DFT results

| Crystal | Space group | System | Theory | Elastic Debye temperature θ_D [K] |
|---|---|---|---|---|
| FrCdAs | P-6m2 | - | PBEsol | 157.4 |
| Sr3Pb3Sn2O2 | R-3m | 1 + 1 superlattice | HISS | 223.7 |